SCAN gives a neutral B interstitial in Ca3AuAl3Ge2 in P31m (27-atom cell) an average DOS within approximately ±0.4 eV of the Fermi level of 0.243 states/eV per atom.

HSE12s predicts that the intermetallic LaAg₂Al₂(100) surface in I4/mmm (6.7 Å thick layer) (remark: doubtful: it includes the strain energy of another functional's geometry) has a specific surface energy of 1.20 J m-2.

PBEsol gives Al₄Sc₂As₅Se in C2 an enthalpy of formation of -0.63 eV per atom.

HSE12s predicts that the calcium scandium rhodium phosphide Ca₂ScRh₇P₃ in I4̄m2 has an average DOS within approximately ±0.4 eV of the Fermi level of 0.457 states/eV per atom.

PBEsol gives the (10-10) surface of Y3NiIn5 in P-62m (12.8 Å film) an E_vac − EF of 3.67 eV.

r2SCAN gives K_Ba in intermetallic BaCa₂LaAg₄ in R3̄m (on 1 of 4 sublattice sites) an a of 5.373 Å, a unit-cell edge length c of 26.83 Å, a ⟨d⟩ from the doped site to its 14 NNs of 3.587 Å and a relative change in volume per atom of -0.620 %.

r2SCAN gives RbKN6 in I422 a bulk modulus B0 of 23 GPa.

PBEsol predicts that the (010) face of barium ruthenium oxide BaRu₂O₆ in Pbam (10.1 Å thick layer) has a specific surface energy of 1.15 J m-2.

MS-B86bl predicts that a (110)-oriented film of intermetallic PtAu₃ (~8 Å slab cut parallel to {100} of the cubic parent structure, with Ag occupying the outermost Au sites) has an average DOS within approximately ±0.2 eV of the Fermi level of 0.416 states/eV per atom.

r2SCAN predicts that the magnesium nickel oxide Mg₃NiO₄ in Cmmm (remark: doubtful) has a direction-averaged hole mass mh (harmonic mean) of 1.697 m_0.

r2SCAN gives the (10-11) surface of Ir2Cu3 in R-3m (4.6 Å film) a specific surface energy of 2.32 J m-2.

r²SCAN+rVV10 predicts that the (101̄0) face of cobalt aluminum germanide CoAl₆Ge₂ in P6̄2m (23.0 Å thick layer) has an average DOS within approximately ±0.2 eV of the Fermi level of 0.251 states/eV per atom.

HSE06 gives ErTiSi in P4/nmm a magnetization M of 1.15 Bohr magnetons per atom.

HSE06 gives Ga substituting for C in K2PtC6N6 in P-31m (1 in 18) (remark: doubtful) a calculated widest band gap in the vicinity of the Fermi level of 2.598 eV.

HISS predicts that a freestanding sheet of copper tin chloride Cu₂SnCl₆ in R3 (layer count 4) has an effective mass of electrons of 0.62 m_0.

mBEEF gives Sn_As (9-fold site) in strontium rhodium arsenide SrRh₆As₄ in P6̄m2 (on 1 of 12 sublattice sites) an average DOS within approximately ±0.4 eV of the Fermi level of 0.466 states/eV per atom.

SG4 gives Au3Cu in Pm-3m an average DOS within approximately ±0.4 eV of the Fermi level of 0.270 states/eV per atom.

HSE12 gives neutral Oᵢ in intermetallic Ca₂Pt₃Zn in R3̄m (calculated in a cell of 24 atoms) an average DOS within approximately ±0.4 eV of the Fermi level of 0.262 states/eV per atom.

r²SCAN+D3(BJ) gives BiIn₃SSeTe₄ in Cm a theoretical density of 6.630 g/cm^3, a mean nearest-neighbour distance of 2.825 Å, an a of 19.90 Å, a unit-cell parameter b of 4.147 Å, a unit-cell edge length c of 7.179 Å and an interaxial angle β in the conventional cell of 96.63 °.

LDA gives La_Hf in hafnium nickel silicide HfNi₂Si₂ in I4/mmm (on 1 of 5 sublattice sites) (remark: doubtful: it includes the strain energy of another functional's geometry) an energy of substitution of 0.68 eV.

HSE06 gives the (010) face of francium thallium iodide Fr₂Tl₃I₅ in C2/m (5.1 Å thick layer) a calculated E_gap of 3.95 eV.

HSE06 gives Mo_Ti (site 2 of 2) in lanthanum titanium oxide La₄Ti₃O₁₂ in R3̄ (on 1 of 6 sublattice sites) (remark: doubtful: it includes the strain energy of another functional's geometry) an energy of substitution of 4.70 eV.

r2SCAN predicts that intermetallic YNi₂In in R3̄m has an enthalpy of formation of -0.39 eV per atom.

BLYP predicts that the intermetallic CoPdSn₂(101̄0) surface in P3̄m1 (13.6 Å thick layer) has an E_vac − EF of 3.90 eV.

r2SCAN predicts that the barium manganese tungsten oxide Ba₃Mn₂WO₉ in P3̄m1 has an a of 5.688 Å and a unit-cell edge length c of 7.000 Å.

HSE06 predicts that the intermetallic RhPd(112̄0) surface in P3m1 (8.1 Å thick layer) has an E_vac − EF of 4.63 eV.

HSE06 gives Fe_Co in cobalt silicide CoSi₄ in P3₁21 (on 1 of 6 sublattice sites) an average DOS within approximately ±0.4 eV of the Fermi level of 0.173 states/eV per atom.

r2SCAN predicts that the (110) face of lanthanum nickel germanide La₃Ni₃Ge₂ in Cmcm (7.8 Å thick layer) has an E_vac − EF of 2.85 eV.

SevenNet-l3i5+D3(BJ) (machine-learned potential) gives the (112̄0) face of barium tin oxide BaSnO₃ in R3̄ (8.5 Å thick layer) a specific surface energy of 0.85 J m-2.

HSE06 gives the (101) surface of Rh4PtGa5 in P4/mmm (8.6 Å film) (remark: doubtful: it includes the strain energy of another functional's geometry) a specific surface energy of 1.95 J m-2.

r²SCAN+SOC predicts that a neutral vanadium-on-Ru antisite defect in intermetallic VRuIr₆ in P4/mmm (calculated in a cell of 32 atoms) has an average DOS within approximately ±0.4 eV of the Fermi level of 0.858 states/eV per atom.

PBEsol+D3(BJ) gives a neutral In vacancy (site 1 of 4) in In4P3Sb in P1 (32-atom cell, from the pure elements) (remark: doubtful: it includes the strain energy of another functional's geometry) a defect formation energy of 2.43 eV.